Calculations on Mg₂Ag₃PdZn₂ in Fmmm, No. 69 with DFT-PBEsol (remark: doubtful: the cell and its end members may not have kept one structure) yield a mixing enthalpy with respect to P4/mmm MgAg₂Zn and P4/mmm MgPd₂Zn of 13.79 meV per atom.